[HSE06 hybrid DFT] Li₂PdGa (space group F4̄3m): calculated band gap = 0.00 eV
[HSE06 hybrid DFT] La₄BiAsSb₂ (space group P2/m): calculated band gap = 0.00 eV
[optB88-vdW] VNi₃Se₄ (space group P4̄3m): density of states within about 0.2 eV of the Fermi level = 1.300 states/eV per atom
[DFT (PBEsol)] Hf₃Mn₂In (space group Cmmm), using the Hf₃Ti₂In cell parameters (remark: without LO-TO splitting): highest zone-center phonon = 167 cm⁻¹
[r2SCAN meta-GGA] Cu2ZrTe3 (space group C2/m), at 4 GPa: volume = 23.6 Å³ per atom
[AM05] SrAuAs (space group P6̄m2): lowest optical phonon at the zone centre (negative if imaginary) = 49.76 cm⁻¹
[PET-MAD-S 1.6+D3(BJ) (machine-learned potential)] CsRb₂LuI₆ (space group R3): volume = 50.6 Å³ per atom
[DFT (PBEsol)] Bi₂ZrO₅ (space group Cmc2₁), using the Bi₂TiO₅ cell parameters: lowest optical phonon at the zone centre (negative if imaginary) = 70.61 cm⁻¹
[SevenNet-l3i5 (machine-learned potential)] Ti₂CuAg₃ (space group P6̄m2), -0.75% equibiaxial strain in (112̄0): energy relative to the unstrained cell = 0.894 meV/atom, mean in-plane stress, positive in tension = -1.190 GPa
[optB88-vdW] Lu₂PbCl₂ (space group R3̄m): calculated band gap = 0.00 eV
[HSE06 hybrid DFT] HgCd₂Se₃ (space group Cc): volume = 29.2 Å³ per atom
[DFT (PBEsol)] InAlWO₆ (space group P3̄1c), (0001) in-plane biaxial strain of +3%, no out-of-plane cell relaxation: static dielectric constant = 31.3
[r2SCAN+rVV10] Ge₂InSbSe₅ (space group R3m), using the Ge₂BiSbSe₅ cell parameters (remark: doubtful: so small a gap may close between the k-points): calculated band gap = 0.06 eV
[DFT (PBEsol)] MgSm2Y (space group P4mm): bulk modulus = 27 GPa
[MACE-MPA-0 (machine-learned potential)] fergusonite LuNbO4 (space group C2/c): volume = 12.2 Å³ per atom
[HSE06 hybrid DFT] CuAu₂AsS₄ (space group I4̄2m) (remark: doubtful): calculated smallest direct gap = 0.247 eV